First-principles data

formula; space group; system; theory; result
KNiHfF7; Cmcm; -; r2SCAN meta-GGA; largest single-site spin moment (m_max) 1.790 Bohr magnetons
Zn3SSe2; I-4m2; -; revPBE+D3(BJ); "arithmetic mean of the Voigt and Reuss shear moduli 25.87 GPa; isotropic Young's modulus in the Voigt–Reuss–Hill (VRH) scheme 68.63 GPa; C11 109.2 GPa; C12 35.02 GPa; C13 55.17 GPa"
AuScSTe; Pmm2; -; GGA-PBEsol; ΔEf -0.91 eV atom⁻¹
PbSiN2; P3m1; ε_biax = +1% in the (0001) plane, all other strains zero; MACE-MPA-0+D3(BJ) (machine-learned potential); "strain energy 2.541 meV per atom; avg. in-plane stress (+ = tension) 2.508 GPa"